With r2SCAN+rVV10 with HSE06 band edges, we obtain for P-3m1 Hf2N2S(01-11) on P42/nmc ZrO2(001), fit 2 a valence-band edge of Hf2N2S above that of ZrO2 of 3.22 eV and a conduction-band edge of Hf2N2S above that of ZrO2 of -0.723 eV.